Calculated properties

F on O's site in amorphous InGaZnO4 of low density (4.75 g/cm³), at an O site originally bonded to Ga at 1.82 Å, In at 2.15 Å, In at 2.16 Å
functional: r2SCAN
remark: a learned potential made the glass; not checked against measurements; one site in one model; includes a lasting rearrangement of the glass
E_CBM - E(-/+): -0.26 eV